Computed values

Pt₃In₂Bi (space group Cmcm) was studied in DFT (r2SCAN), where its formation energy per atom equals -0.51 eV atom⁻¹.